DFT-r2SCAN predicts that Au2PtIrBa8(010) surface [P2/m, no. 10] (a half layer of Ba2Pt termination above Ba2Au) has a γ_surf of 0.51 J/m².
DFT-r2SCAN predicts that NiScB4(100) surface [Pbam, no. 55] (B termination above ScNiB2) has a γ_surf of 3.04 J/m².
DFT-r2SCAN gives Ni2CaSi(0001) surface [P63/mmc, no. 194] (a half layer of Ca termination above Ni) a γ_surf of 1.24 J/m².
r2SCAN+U gives CoCa5O6(131) surface [C2/m, no. 12] (CoCa5O6 termination above CoCa5O6) a γ_surf of 0.76 J/m².
r2SCAN+rVV10 gives MgCaSrSbP(100) surface [Cmc21, no. 36] (MgCaSrSbP termination above MgCaSrSbP) a γ_surf of 1.01 J/m².
DFT-r2SCAN predicts that Ga3Ru2Ni(110) surface [Cmmm, no. 65] (a half layer of Ni termination above Ga) has a γ_surf of 2.05 J/m².
r2SCAN+rVV10 predicts that vacancy-ordered double perovskite cesium hafnium iodide(110) surface (a half layer of I termination above Cs2HfI2) has a γ_surf of 0.17 J/m².
r2SCAN+U gives FeInB2O6(01-12) surface [R-3, no. 148] (a half layer of B2O2 termination above 2 O) a γ_surf of 1.06 J/m².
r2SCAN+rVV10 gives C5H5CoN5O3(010) surface [P-1, no. 2] (N termination above H) a γ_surf of 0.25 J/m².
DFT-r2SCAN predicts that the (100) surface of BaAu2Al [Pnma] (ending in Au over Au and Ba) has a γ_surf of 0.88 J/m².
r2SCAN+rVV10 predicts that the (31-1) surface of Pb2Ti3O8 [C2/m] (ending in O over O and Ti) has a γ_surf of 0.62 J/m².
DFT-r2SCAN gives Al2SrSi2(0001) surface [P-3m1, no. 164] (a half layer of Sr termination above Si) a γ_surf of 1.05 J/m².
DFT-r2SCAN predicts that Al4Ti3C6(10-14) surface [R-3m, no. 166] (a half layer of Ti termination above Al and 2 C) has a γ_surf of 1.92 J/m².
r2SCAN+rVV10 gives aluminum chloride(001) surface [C2/m, no. 12] (3 Cl termination above 2 Al) a γ_surf of 0.11 J/m².
r2SCAN+rVV10 predicts that silicon phosphide(0001) surface [R-3m, no. 166] (P termination above Si) has a γ_surf of 0.15 J/m².
DFT-r2SCAN predicts that InAuPr(10-10) surface [P-62m, no. 189] (Pr termination above Au) has a γ_surf of 1.17 J/m².